| Formula | Symmetry | Theory | Remark | Formation energy per atom [eV per atom] |
|---|---|---|---|---|
| Na₂HfTeO₆ | #148 | RPA@r2SCAN | - | -2.30 |
| V₂WIn | #123 | HSE06 | doubtful: a missing or small moment may come from starting with too little spin, or none | 0.03 |
| SrCu2 | Fd-3m | PBEsol | - | 0.09 |
| W4AuSnC2 | P-6m2 | PBEsol | - | 0.18 |
| LuAu4 | I4/mmm | PET-OMAD-S (machine-learned potential) | - | -0.40 |
| CdHg3Se3Te | R3m | r2SCAN | - | -0.35 |
| ordered GaTe₀.₅Se₀.₅ | #166 | PET-OMAD-S (machine-learned potential) | - | -0.28 |
| Rh₅Ir | #123 | r2SCAN | - | -0.01 |